- L12 In3Y(111) surface, 8.1 Å thick film: DFT-LDA electron work function 3.90 eV
- NiCdZnSn intermetallic [P3m1, no. 156], (11-20) surface, 4.2 Å thick film: DFT (PBE) electron work function 4.13 eV